DFT results

Q: What does GGA-PBEsol give for Na2Rb4PAs (P-6m2) (remark: doubtful: the gap is so narrow that the bands may be inverted)?
A: The conduction-band effective mass is 0.10 m_0.

Task: estimate the TM result for LaCuO2 (P63/mmc).
Answer: conduction-band effective mass 0.83 m_0

Q: What does TASK give for InNaRb2F6 (I4/m)?
A: The conduction-band effective mass is 0.80 m_0.

Q: What does r2SCAN+rVV10 give for Sc3BiTe6 (R3m)?
A: The conduction-band effective mass is 0.66 m_0.